- Sc$_8$AlIn$_3$Se$_4$ [R$\bar{3}$m]: r2SCAN meta-GGA (remark: doubtful: the cell and its end members may not have kept one structure) enthalpy of mixing ΔH$_{mix}$ from the R$\bar{3}$m end members Sc$_2$InSe and Sc$_2$AlSe 5.260 meV atom⁻¹